Simulation summary

rSCAN predicts that Mn substituting for Zn (site 4 of 4) in MgZn4O5 (R3m) (1 in 12) has a M_tot per cell of 5 Bohr magnetons and a highest spin moment of any atom of 4.412 Bohr magnetons. PBEsol gives a neutral Ge vacancy in GeSi11 (P3m1) (48-atom cell) (remark: doubtful) a M_tot per cell of 0.217 Bohr magnetons and a highest spin moment of any atom of 0.033 Bohr magnetons. LDA gives a neutral Ge vacancy defect (site 1 of 2) in 4H-GeC (-2% biaxial strain in the (0001) plane, 32-atom supercell) (remark: doubtful) a M_tot per cell of 0.435 Bohr magnetons and a highest spin moment of any atom of 0.159 Bohr magnetons. PBEsol predicts that P replacing O (next to 4 Zn) in tetragonal MgZn3O4 (P-4m2) (1 out of 16) (remark: doubtful) has a M_tot per cell of 0.333 Bohr magnetons and a highest spin moment of any atom of 0.084 Bohr magnetons. PBE gives As replacing O in cubic BaZrO3 (4.17% As-doped) a M_tot per cell of 1 Bohr magnetons and a highest spin moment of any atom of 0.321 Bohr magnetons. SCAN predicts that a neutral Al-on-Sb antisite in AlSb (P3m1) (under +1% of biaxial strain in the (0001) plane, 36-atom cell) (remark: doubtful: the moment doesn't fit the electron count, so bands are partly filled on this k-mesh) has a M_tot per cell of 0.751 Bohr magnetons and a highest spin moment of any atom of 0.054 Bohr magnetons. PBEsol predicts that a neutral Cs vacancy defect in B1 CsCl (32-atom supercell) has a M_tot per cell of 0.972 Bohr magnetons and a highest spin moment of any atom of 0.051 Bohr magnetons. PBE gives a neutral P-on-Fe antisite in marcasite-type FeP2 (Pnnm) (24-atom cell) a M_tot per cell of 0.970 Bohr magnetons and a highest spin moment of any atom of 0.475 Bohr magnetons. LDA gives a neutral S vacancy defect (next to 3 Zr) in trigonal ZrTiS2Se2 (P3m1) (-3% biaxial strain in the (0001) plane, 24-atom supercell) (remark: doubtful) a M_tot per cell of 0.154 Bohr magnetons and a highest spin moment of any atom of 0.021 Bohr magnetons. PBE gives W substituting for Ta in Ta2O5 (Cmmm) (25% W) (remark: doubtful) a M_tot per cell of 0.305 Bohr magnetons and a highest spin moment of any atom of 0.208 Bohr magnetons. PBE predicts that a neutral P vacancy in Al2PAs (R3m) (under -1% of biaxial strain in the (0001) plane ({111} on the underlying cubic axes), 28-atom cell) has a M_tot per cell of 1 Bohr magnetons and a highest spin moment of any atom of 0.055 Bohr magnetons. r2SCAN predicts that I replacing Se in rhombohedral MnSe (R-3m) (1 out of 14) (remark: doubtful) has a M_tot per cell of 0.010 Bohr magnetons and a highest spin moment of any atom of 4.346 Bohr magnetons. PBE predicts that Sc substituting for Ti in HfTiO4 (Pmn21) (1 in 4) has a M_tot per cell of 0.998 Bohr magnetons and a highest spin moment of any atom of 0.117 Bohr magnetons. rev-vdW-DF2 predicts that a neutral Al vacancy defect in monoclinic AlPSe4 (C2) (36-atom supercell) has a M_tot per cell of 0.996 Bohr magnetons and a highest spin moment of any atom of 0.194 Bohr magnetons. PBE gives Si replacing N in c-Hf3N4 (1 out of 16) (remark: doubtful) a M_tot per cell of 0.471 Bohr magnetons and a highest spin moment of any atom of 0.060 Bohr magnetons. PBE gives a neutral N vacancy defect in cubic Ge3N4 (I-43d) (28-atom supercell) (remark: doubtful) a M_tot per cell of 0.926 Bohr magnetons.